Simulation summary

We ran r2SCAN on the complex formed by a Sc substitutional on Si and a Si vacancy defect (ScSi–VSi) in 4H-carborundum (hexagonal and quasi-cubic Si sites, net spin 2 μB at charge -1 and 3 μB at charge -2, metastable configuration at charge -1) (remark: the same atoms are lower as another defect; may be a broken-symmetry spin state; the spin is unsure; the pair isn't bound at some charges) and found that its configuration coordinate displacement ΔQ for the -1/-2 transition is 0.65 amu^½ Å and its maximum atomic displacement between charge states -1 and -2 is 0.10 Å.